At the r²SCAN molecular dynamics level, the recoil ejection of HfF4 from the surface of reconstructed clean monoclinic HfO<sub>2</sub>(001) in which each replaced O then gave way to 2 F, at 11.4 per nm² (single trajectory, E<sub>recoil</sub> = 19.1 eV, HfF<sub>4</sub> with its bridging ligands kicked collectively along the outward normal, 2 Hf–O + 1 Hf–F + 4 F–Hf bonds to the surface, Hf depth 1.22 Å below the top atom, cell area 1.06 nm², 0 K) (remark: may be off, as the trajectory didn't conserve energy well) shows a m(HfF<sub>4</sub>) within the atomic spheres at t = 134.59 fs of 0.00 μB, a m(HfF<sub>4</sub>) within the atomic spheres at t = 164.08 fs of 0.00 μB, a m(HfF<sub>4</sub>) within the atomic spheres at t = 195.78 fs of 0.00 μB, a m(HfF<sub>4</sub>) within the atomic spheres at t = 235.88 fs of 0.00 μB, a m(HfF<sub>4</sub>) within the atomic spheres at t = 275.18 fs of 0.00 μB and a m(HfF<sub>4</sub>) within the atomic spheres at t = 316.13 fs of 0.00 μB.